Simulation summary

Q: What does r2SCAN meta-GGA give for Cu substituting for Zn (site 3 of 4) in Zn2SSe (space group Pmc21) (1 in 16)?
A: The a is 3.868 angstrom, the cell parameter along the b axis is 6.774 angstrom, the lattice parameter c is 12.80 angstrom, the ⟨d⟩ from the doped site to its 4 NNs is 2.363 angstrom and the volumetric strain based on volume per atom is -0.758 %.